First-principles data

We ran DFT (LDA) on perovskite CaTiO3 with 1 Y and 1 Nb both substituting for Ti per 8 formula units (lowest arrangement found, stress-free, space group P1, pseudocubic axes a ≤ b ≤ c) (remark: not checked against measurements; includes local shifts around the defects) and found that its site-averaged Ti polar displacement δa is 0.029 Å, its b component of the average Ti polar displacement is 0.004 Å and its average polar shift of Ti in the c direction is 0.010 Å. We ran DFT (LDA) on dual cation-doped m-Hf0.5Zr0.5O2 (P21/c) with Al on 3.12% and Ga on 3.12% of cation sites and charge-compensating vacancies on 1.56% of O sites (stress-free, one quasi-random Hf15Zr15AlGaO63 cell) (remark: not checked against measurements) and found that its total energy relative to the ferroelectric orthorhombic phase (Pca21) is -41.2 meV per formula unit. We ran r2SCAN+rVV10 on a top Ga atom (originally bonded to 3 F and 2 O) carrying 3 Br (the surface has 3 F fewer) on fluorinated β-Ga2O3(010) with 11.6×10¹⁴ F/cm² (1.37 nm² cell) (remark: a state may be metastable; the surface is metastable, as it has a lower form) and found that its QTAIM charge of the Ga atom is 1.67 e, its total net charge on the ligands (Bader) is -1.29 e, its distance the Ga atom is displaced outwards is 1.57 Å, its minimum Ga-surface bond length is 1.86 Å and its remaining surface coordination of the Ga atom, ligands excluded is 2. We ran TASK on C on Si's site near the interface of nitrided SiO2 on 4H-SiC(11-20) (0.9 Å into the 4H-SiC from interface 2, at a site bonded to 1 C + 2 N + 1 O) (remark: one site in one model; the same calculation in HSE06 missed its lab check) and found that its effective correlation energy U for defect charge q = 0 is 3.28 eV and its effective correlation energy U for defect charge q = -1 is 0.48 eV.